Computed values

| Crystal | Space group | Theory | Result |
|---|---|---|---|
| ScRhTe | Pnma | DFT (PBE) | magnetic moment 0.00 Bohr magnetons per atom |
| LaScPt2 | Cmcm | r2SCAN meta-GGA | D_calc 11.15 g/cm^3; formation energy with respect to competing phases 40 meV per atom; E_coh 6.09 eV per atom; density of states at the Fermi level 0.48 per eV per atom |